{"formula": "ferroelectric o-phase (Pca21) ZrO2 (001) layer between two grounded Zr (0001) contacts", "case": "thickness 8 cation layers, hcp-Zr strained to the film's in-plane lattice, single domain, abrupt interfaces, cubic fluorite as the polarization reference", "xc": "RPBE on r2SCAN+rVV10 geometries", "remark": "the same calculation in HSE06 missed its lab check; the electrode is strained by up to 6.2%; an electrode reconstructed", "φ_Bn at the interface where P points from the electrode into the film [eV]": 0.60, "Φ_n (P pointing toward the interface) [eV]": 0.45}
{"formula": "ferroelectric o-phase (Pca21) Hf0.5Zr0.5O2 (111) layer between two grounded Ru (0001) contacts", "case": "6 cation planes thick, ordered alloy, hcp Ru strained to fit the film, abrupt single-domain model, polarization counted from cubic fluorite, with Ge in place of all the outermost cations at its top interface, polarized away from the top interface", "xc": "r2SCAN+rVV10", "remark": "the same calculation in HSE06 missed its lab check", "φ_Bn at the interface where P points from the electrode into the film [eV]": 2.50, "Φ_n (P pointing toward the interface) [eV]": 2.05, "hole SBH at the interface on the tail side of the polarization vector [eV]": 1.99, "p-type SBH (polarization into the interface) [eV]": 2.44}
{"formula": "w-Al0.67Sc0.33N(0001) capacitor (W(110) electrodes, shorted, V = 0)", "case": "8 cation planes thick, ordered alloy with zigzag chains of the rarer cation, bcc W strained to fit the film, abrupt single-domain model, with 1/3 N added for each outermost cation at its top interface, polarized away from the top interface", "xc": "TASK on r2SCAN+rVV10 geometries", "remark": "the same calculation in HSE06 missed its lab check", "φ_Bn at the interface where P points from the electrode into the film [eV]": 1.64, "Φ_n (P pointing toward the interface) [eV]": 1.87, "hole SBH at the interface on the tail side of the polarization vector [eV]": 2.32, "p-type SBH (polarization into the interface) [eV]": 2.10}
{"formula": "a shorted capacitor of wurtzite AlN (0001) between Ti-ended TiN(111) electrodes", "case": "8 cation planes thick, rock-salt TiN strained to fit the film, abrupt single-domain model, with 1/3 N removed for each outermost cation at its top interface, polarized toward the top interface", "xc": "HSE06 band edges on the r2SCAN+rVV10 line-up", "remark": "this method missed its lab check; sensitive to spin", "φ_Bn at the interface where P points from the electrode into the film [eV]": 2.21, "Φ_n (P pointing toward the interface) [eV]": 2.00, "hole SBH at the interface on the tail side of the polarization vector [eV]": 3.46, "p-type SBH (polarization into the interface) [eV]": 3.67}
{"formula": "(0001)-oriented wurtzite Al0.86B0.14N between short-circuited nitrogen-terminated TiN(111) electrodes", "case": "8 cation monolayers, zigzag-chain minority-cation order, rs-TiN epitaxially strained to the film, single-domain state", "xc": "PBEsol with a finer k-mesh on r2SCAN+rVV10 geometries", "remark": "the same calculation in HSE06 missed its lab check; an electrode reconstructed; an interface reacted", "φ_Bn at the interface where P points from the electrode into the film [eV]": 3.19, "Φ_n (P pointing toward the interface) [eV]": 3.15, "hole SBH at the interface on the tail side of the polarization vector [eV]": 1.26, "p-type SBH (polarization into the interface) [eV]": 1.30}
{"formula": "w-Al0.86B0.14N(0001) capacitor (Ta(111) electrodes, shorted, V = 0)", "case": "8 ML (cation planes), zigzag-chain ordering of the minority cation, bcc Ta coherently strained to the film, one domain", "xc": "r2SCAN+rVV10", "remark": "the same calculation in HSE06 missed its lab check; an electrode reconstructed; an interface reacted", "φ_Bn at the interface where P points from the electrode into the film [eV]": 2.29, "Φ_n (P pointing toward the interface) [eV]": 1.92, "hole SBH at the interface on the tail side of the polarization vector [eV]": 2.80, "p-type SBH (polarization into the interface) [eV]": 3.17}
{"formula": "polar Pca2_1 Hf0.5Zr0.5O2(001) slab between the Ti faces of two TiN(111) electrodes shorted together", "case": "8 cation planes thick, ordered alloy, rock-salt TiN strained to fit the film, abrupt single-domain model, polarization counted from cubic fluorite, with 1 O added for each outermost cation at its top interface, polarized away from the top interface", "xc": "LDA on r2SCAN+rVV10 geometries", "remark": "the same calculation in HSE06 missed its lab check; the film became distorted at an interface", "Φ_n (P pointing toward the interface) [eV]": 0.26}
{"formula": "a shorted capacitor of polar (Pca21) Hf0.5Zr0.5O2 (001) between Ta-ended TaN(111) electrodes", "case": "8 cation planes thick, ordered alloy, rock-salt TaN strained to fit the film, abrupt single-domain model, polarization counted from cubic fluorite, with 1/2 O added for each outermost cation at its top interface, polarized toward the top interface", "xc": "r2SCAN+rVV10", "remark": "the same calculation in HSE06 missed its lab check; an electrode reconstructed", "φ_Bn at the interface where P points from the electrode into the film [eV]": 1.02, "Φ_n (P pointing toward the interface) [eV]": 1.09, "hole SBH at the interface on the tail side of the polarization vector [eV]": 3.61, "p-type SBH (polarization into the interface) [eV]": 3.53}
{"formula": "polar tetragonal (P4mm) PbZr0.5Ti0.5O3(001) slab between the (001) faces of two short-circuited platinum electrodes", "case": "16 cation planes thick, ending in (Zr,Ti)O2 below and PbO above, ordered alloy, fcc Pt strained to fit the film, abrupt single-domain model, polarized toward the top interface", "xc": "LDA on r2SCAN+rVV10 geometries", "remark": "the same calculation in HSE06 missed its lab check", "φ_Bn at the interface where P points from the electrode into the film [eV]": 1.17, "Φ_n (P pointing toward the interface) [eV]": 0.94, "hole SBH at the interface on the tail side of the polarization vector [eV]": 1.17, "p-type SBH (polarization into the interface) [eV]": 1.40}
{"formula": "polar Pca2_1 Hf0.5Zr0.5O2(001) slab between the O faces of two RuO2(100) electrodes shorted together", "case": "8 cation planes thick, ordered alloy, rutile RuO2 strained to fit the film, abrupt single-domain model, polarization counted from cubic fluorite, with 1/2 N added for each outermost cation at its top interface, polarized toward the top interface", "xc": "r2SCAN+rVV10", "remark": "the same calculation in HSE06 missed its lab check; sensitive to spin", "φ_Bn at the interface where P points from the electrode into the film [eV]": 3.71, "Φ_n (P pointing toward the interface) [eV]": 3.36, "hole SBH at the interface on the tail side of the polarization vector [eV]": 0.96, "p-type SBH (polarization into the interface) [eV]": 1.31}
{"formula": "shorted capacitor of tetragonal (P42/nmc) ZrO2 (100) between RuAl(110) electrodes", "case": "8 cation planes thick, clamped to the polar phase's lattice, pseudocubic indices, fourfold axis in the plane along the polar phase's long axis, CsCl-type RuAl strained to fit the film, abrupt single-domain model", "xc": "r2SCAN+rVV10", "remark": "the same calculation in HSE06 missed its lab check", "electron injection barrier (average of top and bottom contacts) [eV]": 1.14, "valence band offset to the electrode Fermi level, averaged over both interfaces [eV]": 3.49}
{"formula": "polar Pca2_1 ZrO2(001) slab between the Ti faces of two TiN(111) electrodes shorted together", "case": "8 cation planes thick, rock-salt TiN strained to fit the film, abrupt single-domain model, polarization counted from cubic fluorite, with 1/2 N added for each outermost cation at its top interface, polarized toward the top interface", "xc": "spin-polarized r2SCAN+rVV10 on geometries relaxed without spin", "remark": "the same calculation in HSE06 missed its lab check", "φ_Bn at the interface where P points from the electrode into the film [eV]": 0.89, "Φ_n (P pointing toward the interface) [eV]": 0.52, "hole SBH at the interface on the tail side of the polarization vector [eV]": 3.53, "p-type SBH (polarization into the interface) [eV]": 3.90}